With GGA-PBEsol, we obtain for the (100) surface of CSi2 (space group Imma) (7.7 Å film) a mean nearest-neighbour distance of 1.787 Å, a distance between the top and bottom atomic planes of the slab of 6.476 Å and a shortest nearest-neighbor distance of 1.503 Å.
With GGA-PBE, we obtain for the (010) facet of monoclinic ordered Hf0.5Zr0.5O2 (space group P2_1/m, no. 11) (t_film = 7.2 Å) a mean nearest-neighbour distance of 2.023 Å, a distance between the top and bottom atomic planes of the slab of 5.700 Å and a shortest nearest-neighbor distance of 2.002 Å.
With GGA-PBEsol, we obtain for the (100) facet of orthorhombic PbMg (space group Pmma, no. 51) (t_film = 10.7 Å) a mean nearest-neighbour distance of 3.141 Å, a distance between the top and bottom atomic planes of the slab of 7.857 Å and a shortest nearest-neighbor distance of 3.120 Å.
With r²SCAN, we obtain for the (110) facet of cubic AlAs (t_film = 8.1 Å) a mean nearest-neighbour distance of 2.429 Å, a distance between the top and bottom atomic planes of the slab of 6.474 Å and a shortest nearest-neighbor distance of 2.419 Å.
With LDA, we obtain for a film with its surfaces parallel to the (110) planes of HfC (ca. 14 Å thick, outermost hafnium exchanged for tantalum) a mean nearest-neighbour distance of 2.227 Å, a vertical height h between the lowest and highest atoms of 12.87 Å and a distance from a substituted site to the nearest host atom in the film of 2.092 Å.
Calculations on the (001) facet of monoclinic Pb2P2S7 (space group C2, no. 5) (t_film = 21.8 Å) with GGA-PBEsol yield a mean nearest-neighbour distance of 2.170 Å, a distance between the top and bottom atomic planes of the slab of 20.47 Å and a shortest nearest-neighbor distance of 1.965 Å.
Calculations on the (100) surface of Cu2NI (space group I-4m2) (3.5 Å film) with LDA yield a mean nearest-neighbour distance of 1.924 Å, a distance between the top and bottom atomic planes of the slab of 2.936 Å and a shortest nearest-neighbor distance of 1.756 Å.
With GGA-PBEsol, we obtain for a film with its surfaces parallel to the (100) planes of CoGe (ca. 11 Å thick, outermost cobalt exchanged for platinum) a mean nearest-neighbour distance of 2.361 Å, a vertical height h between the lowest and highest atoms of 10.38 Å and a distance from a substituted site to the nearest host atom in the film of 2.409 Å.
Calculations on the (100) surface of PdSeS (space group Pca21) (8.7 Å film) with GGA-PBEsol yield a mean nearest-neighbour distance of 2.271 Å, a distance between the top and bottom atomic planes of the slab of 7.454 Å and a shortest nearest-neighbor distance of 2.203 Å.
With GGA-PBEsol, we obtain for the (100) facet of tetragonal Co2CaP2 (space group I4/mmm, no. 139) (t_film = 7.6 Å) a mean nearest-neighbour distance of 2.264 Å, a distance between the top and bottom atomic planes of the slab of 6.243 Å and a shortest nearest-neighbor distance of 2.090 Å.
Calculations on the (010) surface of TiNbO4 (space group Cmmm) (6.8 Å film) with GGA-PBE yield a mean nearest-neighbour distance of 1.924 Å, a distance between the top and bottom atomic planes of the slab of 6.244 Å and a shortest nearest-neighbor distance of 1.871 Å.
Calculations on the (10-10) facet of rhombohedral BaCP2 (space group R-3m, no. 166) (t_film = 6.0 Å) with GGA-PBEsol yield a mean nearest-neighbour distance of 1.963 Å, a distance between the top and bottom atomic planes of the slab of 5.038 Å and a shortest nearest-neighbor distance of 1.651 Å.
With LDA, we obtain for the (010) surface of WIrO4 (space group Cmmm) (13.3 Å film) a mean nearest-neighbour distance of 1.947 Å, a distance between the top and bottom atomic planes of the slab of 12.43 Å and a shortest nearest-neighbor distance of 1.900 Å.
Calculations on a free-standing 2D crystal of rhombohedral SnCdS3 (space group R3m, no. 160) (2-layer stack) with PBE+D3(BJ) yield a mean nearest-neighbour distance of 2.566 Å, a vertical height h between the lowest and highest atoms of 14.72 Å and a mean interlayer d-spacing of 8.548 Å.
Calculations on the (010) facet of orthorhombic GaSc2N3 (space group Immm, no. 71) (t_film = 4.5 Å) with GGA-PBEsol yield a mean nearest-neighbour distance of 2.120 Å, a distance between the top and bottom atomic planes of the slab of 2.532 Å and a shortest nearest-neighbor distance of 2.087 Å.
Calculations on the (100) facet of orthorhombic Bi2TiZr2Mg (space group Immm, no. 71) (t_film = 6.3 Å) with GGA-PBE (remark: doubtful: the cell's symmetry or starting geometry may have kept it from a lower structure) yield a mean nearest-neighbour distance of 2.927 Å, a distance between the top and bottom atomic planes of the slab of 4.943 Å and a shortest nearest-neighbor distance of 2.801 Å.
With GGA-PBEsol, we obtain for the (010) surface of InAlO3 (space group Cc) (6.1 Å film) a mean nearest-neighbour distance of 1.793 Å, a distance between the top and bottom atomic planes of the slab of 5.298 Å and a shortest nearest-neighbor distance of 1.705 Å.
With GGA-PBEsol, we obtain for a film with its surfaces parallel to the (0001) planes of Co (ca. 8 Å thick, outermost cobalt exchanged for nickel) a mean nearest-neighbour distance of 2.414 Å, a vertical height h between the lowest and highest atoms of 5.872 Å and a distance from a substituted site to the nearest host atom in the film of 2.421 Å.
With GGA-PBEsol, we obtain for the (010) facet of orthorhombic MoW2Nb (space group Cmm2, no. 35) (t_film = 6.7 Å) a mean nearest-neighbour distance of 2.698 Å, a distance between the top and bottom atomic planes of the slab of 4.566 Å and a shortest nearest-neighbor distance of 2.665 Å.
With PBE+D3(BJ), we obtain for a sheet of NbSn2Se6 (space group C2/m) (1 layer) a mean nearest-neighbour distance of 2.647 Å, a vertical height h between the lowest and highest atoms of 3.280 Å, a lattice parameter along the a axis of 3.682 Å and a lattice parameter b of 20.19 Å.
Calculations on the (11-20) facet of trigonal AlTi3N4 (space group P3m1, no. 156) (t_film = 8.0 Å) with GGA-PBEsol yield a mean nearest-neighbour distance of 1.898 Å, a distance between the top and bottom atomic planes of the slab of 6.734 Å and a shortest nearest-neighbor distance of 1.805 Å.
With GGA-PBEsol, we obtain for the (100) facet of tetragonal ordered Ba0.5Sr0.5Si2 (space group I-4m2, no. 119) (t_film = 4.5 Å) a mean nearest-neighbour distance of 2.600 Å, a distance between the top and bottom atomic planes of the slab of 3.494 Å and a shortest nearest-neighbor distance of 2.330 Å.
Calculations on the (110) facet of rock salt NaBr (space group Fm-3m, no. 225) (t_film = 10.5 Å) with GGA-PBEsol yield a mean nearest-neighbour distance of 2.893 Å, a distance between the top and bottom atomic planes of the slab of 8.432 Å and a shortest nearest-neighbor distance of 2.841 Å.
Calculations on the (11-20) surface of 4H-ZnS (space group P63mc) (3.8 Å film) with GGA-PBEsol yield a mean nearest-neighbour distance of 2.234 Å, a distance between the top and bottom atomic planes of the slab of 2.224 Å and a shortest nearest-neighbor distance of 2.234 Å.
With GGA-PBE, we obtain for the (11-20) facet of trigonal VZrHfN3 (space group P3m1, no. 156) (t_film = 4.7 Å) (remark: doubtful) a mean nearest-neighbour distance of 2.048 Å, a distance between the top and bottom atomic planes of the slab of 3.147 Å and a shortest nearest-neighbor distance of 1.894 Å.
With rev-vdW-DF2, we obtain for a free-standing 2D crystal of alpha-SnO (space group P4/nmm, no. 129) (4-layer stack) a mean nearest-neighbour distance of 2.245 Å, a vertical height h between the lowest and highest atoms of 16.99 Å and a mean interlayer d-spacing of 4.880 Å.
With GGA-PBE, we obtain for the (100) facet of orthorhombic ordered PtGe0.5Si0.5 (space group Pmn2_1, no. 31) (t_film = 5.5 Å) a mean nearest-neighbour distance of 2.427 Å, a distance between the top and bottom atomic planes of the slab of 3.831 Å and a shortest nearest-neighbor distance of 2.387 Å.
With GGA-PBE, we obtain for the (010) facet of orthorhombic ordered Ta0.5Nb0.5N (space group Pmc2_1, no. 26) (t_film = 17.2 Å) a mean nearest-neighbour distance of 2.029 Å, a distance between the top and bottom atomic planes of the slab of 15.63 Å and a shortest nearest-neighbor distance of 1.964 Å.
Calculations on the (100) facet of orthorhombic RuWO4 (space group Cmmm, no. 65) (t_film = 13.5 Å) with GGA-PBEsol yield a mean nearest-neighbour distance of 1.915 Å, a distance between the top and bottom atomic planes of the slab of 13.39 Å and a shortest nearest-neighbor distance of 1.793 Å.
With GGA-PBE, we obtain for the (001) facet of monoclinic Bi2In2Ni3 (space group C2/m, no. 12) (t_film = 5.2 Å) a mean nearest-neighbour distance of 2.638 Å, a distance between the top and bottom atomic planes of the slab of 3.595 Å and a shortest nearest-neighbor distance of 2.619 Å.
With GGA-PBEsol, we obtain for a film with its surfaces parallel to the (10-10) planes of Ga2Ca (ca. 8 Å thick, outermost gallium exchanged for indium) a mean nearest-neighbour distance of 2.901 Å, a vertical height h between the lowest and highest atoms of 7.327 Å and a distance from a substituted site to the nearest host atom in the film of 3.005 Å.
Calculations on the (110) surface of B2 PdAl (space group Pm-3m) (10.8 Å film) with GGA-PBEsol yield a mean nearest-neighbour distance of 2.577 Å, a distance between the top and bottom atomic planes of the slab of 8.660 Å and a shortest nearest-neighbor distance of 2.529 Å.